Heusler Rh2MnGe (Fm-3m)
functional: LAK
spin contribution to the Rh magnetic moment: 0.61 Bohr magnetons
spin contribution to the Mn magnetic moment: 3.96 Bohr magnetons

HfRh (Pm-3m)
functional: SCAN
spin contribution to the Rh magnetic moment: 0.00 Bohr magnetons

Rh$_2$Si (Pnma)
functional: revPBE
spin contribution to the Rh magnetic moment: 0.00 Bohr magnetons

B2 YRh (Pm$\bar{3}$m)
functional: SCAN
spin contribution to the Rh magnetic moment: 0.00 Bohr magnetons

Rh$_2$FeSn (I4/mmm)
functional: r2SCANh
spin contribution to the Rh magnetic moment: 0.45 Bohr magnetons
spin contribution to the Fe magnetic moment: 3.54 Bohr magnetons

CsCl-type HoRh
functional: HSEsol
remark: 4f moments left out
spin contribution to the Rh magnetic moment: 0.00 Bohr magnetons

pyrite-type RhSe2 (Pa-3)
functional: rev-vdW-DF2
spin contribution to the Rh magnetic moment: 0.00 Bohr magnetons

Heusler Rh2MnSn (Fm-3m)
functional: B3LYP
spin contribution to the Rh magnetic moment: 0.51 Bohr magnetons
spin contribution to the Mn magnetic moment: 4.18 Bohr magnetons